{"compound": "Ti", "space_group": "P6_3/mmc", "system": "Ca_Ti defect", "method": "r²SCAN", "atomic magnetic moment of calcium [Bohr magnetons]": 0, "relaxation volume [Å3]": 11.3, "minimum Ca-Ti distance [Å]": 2.99}